Simulation summary

r2SCAN+rVV10 predicts that hexagonal FeSn(0001) grown on zinc-blende AlSb(111)B has a shortest interfacial contact distance of 2.45 Å and an interface dipole Δ of -0.443 eV.
r2SCAN+rVV10 gives Fm-3m Rh(100) on I41/amd BaCu2O2(001) a shortest interfacial contact distance of 2.06 Å and an interface dipole Δ of 2.62 eV.
r2SCAN+rVV10 predicts that Im-3m V(100) on Pnma LaAsTe(101) has a shortest interfacial contact distance of 2.46 Å and an interface dipole Δ of -0.210 eV.
r2SCAN+rVV10 predicts that trigonal Er₂O₂Se(0001) grown on cubic Si(111), lattice match 4 has a shortest interfacial contact distance of 1.73 Å.
r2SCAN+rVV10 predicts that cubic TiN(100) grown on cubic RbAu(110) has a shortest interfacial contact distance of 2.83 Å and an interface dipole Δ of 0.267 eV.
r2SCAN+rVV10 predicts that P42/mnm IrO2(110) on I-4 ZnIn2Te4(100) has a shortest interfacial contact distance of 1.97 Å and an interface dipole Δ of 0.827 eV.
r2SCAN+rVV10 gives fcc Cu(111) grown on monoclinic HfO₂(101̄) a shortest interfacial contact distance of 1.97 Å and an interface dipole Δ of 0.719 eV.
r2SCAN+rVV10 predicts that Pm-3m Sr3SnO(110) on Ama2 Sr2GeSe4(010) has a shortest interfacial contact distance of 2.51 Å and an interface dipole Δ of -1.62 eV.